DFT results

We ran r2SCAN+rVV10 on a Rh(001) coating on ZnWO<sub>4</sub>(010) and found that its spacing is 2.00 Å.
We ran r2SCAN+rVV10 on Fe<sub>4</sub>N(111) [Pm-3m]/K<sub>2</sub>Se(111) [Fm-3m] and found that its shortest distance across is 2.60 Å and its interface dipole is 3.62 eV.
When CdF<sub>2</sub>(111) [Fm-3m]/TbPO<sub>4</sub>(110) [I4<sub>1</sub>/amd] is calculated with r2SCAN+rVV10 with HSE06 band edges (remark: 4f levels left out), the valence offset (film less substrate) is -1.59 eV and the conduction offset (film less substrate) is -4.27 eV.
When NaCl(100) [Fm-3m]/KZnF<sub>3</sub>(100) [Pm-3m] is calculated with r2SCAN+rVV10, the work of separation is 0.918 J/m², the shortest distance across is 2.38 Å and the interface dipole is -0.276 eV.
We ran r2SCAN+rVV10 with HSE06 band edges on P-31m PbSb2O6(10-11) on P63mc CdS(10-10) and found that its valence offset (film less substrate) is -0.490 eV and its conduction offset (film less substrate) is 0.533 eV.
We ran r2SCAN+rVV10 on Si<sub>2</sub>CN<sub>4</sub>(100) [Aea2]/HfO<sub>2</sub>(110) [Fm-3m] and found that its work of separation is 1.97 J/m², its shortest distance across is 1.63 Å and its interface dipole is 2.00 eV.
We ran DFT (r2SCAN) on W6RuC7 [P63/mmc] and found that its bulk modulus is 396 GPa.
We ran r2SCAN+rVV10 with HSE06 band edges on RbF(100) [Fm-3m]/AlInN<sub>2</sub>(100) [Pmc2<sub>1</sub>] [wurtzite (11-20)] and found that its valence offset (film less substrate) is -6.30 eV and its conduction offset (film less substrate) is -1.07 eV.
We ran r2SCAN+rVV10 with HSE06 band edges on Fm-3m CaF2(110) on Pm-3m LaAlO3(110) and found that its valence offset (film less substrate) is -2.85 eV and its conduction offset (film less substrate) is 1.78 eV.
When Pm-3m VRh3(100) on Pmc21 AlGaN2(100) [wurtzite (11-20)] is calculated with r2SCAN+rVV10, the shortest distance across is 1.87 Å and the interface dipole is 0.637 eV.
We ran DFT-PBEsol on tetragonal Mg<sub>2</sub>Pd<sub>5</sub>P<sub>2</sub> [P4/mmm, no. 123] and found that its shear modulus is 52 GPa and its Young's modulus is 139 GPa.
When Zr2Te [P63/mmc] is calculated with DFT (r2SCAN), the volume is 25 Å³/atom.
When RbN<sub>3</sub>(112) [I4/mcm]/KN<sub>3</sub>(112) [I4/mcm] is calculated with r2SCAN+rVV10, the work of separation is 0.577 J/m², the shortest distance across is 2.89 Å and the interface dipole is -0.100 eV.
We ran r2SCAN+rVV10 on F-43m CuI(100) on F-43m ZnTe(100), fit 2 and found that its work of separation is 1.18 J/m², its shortest distance across is 2.51 Å and its interface dipole is 0.193 eV.
When chalcopyrite BeGeN<sub>2</sub> is calculated with r2SCAN+rVV10, the formation energy is -0.8 eV/atom.
When MoO3 on Cu2WS4 is calculated with r2SCAN+rVV10 with HSE06 band edges (remark: unreliable, as it has next to no gap), the electron barrier from the lower sheet into the upper is -1.42 eV.